Simulation summary

H4NF-I, [1-100]–[0001] shear strain: +4.5%; CHGNet 0.3.0+D3(BJ) (machine-learned potential); strain energy Es 0.151 meV per atom; σ_shear 0.127 GPa
orthorhombic MnMgSeTe (Pmm2); r2SCAN; heat of formation -1.00 eV per atom